[HSE06] antiferrodistortive STO, Au substituting for Ti, charge -2, spin 1/2, about C1 symmetry, nucleus: Ti with 6 O at 1.82 to 2.07 Å, 3.9 Å from the atom with the most spin (remark: hardly checked against measurements for such a metal; this charge is never the stable one; some of the distortion may be the host's own): isotropic ⁴⁷Ti hyperfine coupling a = -5.47 MHz, axial ⁴⁷Ti hyperfine coupling b (A∥ = a + 2b) = -1.20 MHz
[DD-PBE0 on HSE06 geometries] wurtzite aluminum nitride (P63mc, no. 186), C substituting for N adjacent to Ti substituting for Al, charge -1, spin 1/2, about Cs symmetry, nucleus: Ti with 1 C at 1.93 Å and 3 N at 2.02 to 2.10 Å, part of the defect and with the most spin (remark: transition-metal guests' couplings missed their lab check; much of the isotropic part may be the PAW potential's error; the orbital term is left out, and may be large): isotropic ⁴⁷Ti hyperfine coupling a = 38.6 MHz
[r2SCAN on HSE06 geometries] β-gallium(III) oxide, Ti substituting for Ga adjacent to a vacant Ga site, charge +1, spin 1/2, on the Ga site with 4 O at a mean 1.84 Å and the Ga site with 4 O at a mean 1.84 Å, about C2 symmetry, nucleus: Ti with 6 O at 1.86 to 2.05 Å, part of the defect, 3.67 Å from the atom with the most spin (remark: transition-metal guests' couplings missed their lab check; the ground state is unsure; may be spin-contaminated; in a test radical the isotropic part was over 25% off the all-electron value): isotropic ⁴⁷Ti hyperfine coupling a = -5.01 MHz, axial ⁴⁷Ti hyperfine coupling b (A∥ = a + 2b) = 0.30 MHz
[DD-PBE0 on HSE06 geometries] monoclinic zirconium dioxide (P21/c, no. 14), F substituting for O adjacent to Ti substituting for Zr, charge 0, spin 1/2, on the O site with 3 Zr at a mean 2.09 Å, about C1 symmetry, nucleus: Ti with 6 O at 2.03 to 2.27 Å and 1 F at 2.14 Å, part of the defect and with the most spin (remark: transition-metal guests' couplings missed their lab check; much of the isotropic part may be the PAW potential's error; the orbital term is left out, and may be large): isotropic ⁴⁷Ti hyperfine coupling a = 44.0 MHz